Compound	Case	Theory	Lowest unoccupied level of the slab (after the step, with any gaseous product gone, relative to vacuum) [eV]
hydroxylated α-cristobalite SiO2(101) (single silanols, 4.9 OH/nm²)	reaction O-BCl2* + H2O2 → O-BCl(OOH)* + HCl (co-reactant's ligand exchange; following O-H* + BCl3 → O-BCl2* + HCl; the grafted B is bonded to one O of the surface), 1.63 nm² surface cell	HSE06-D3(BJ)//r2SCAN+rVV10	-1.58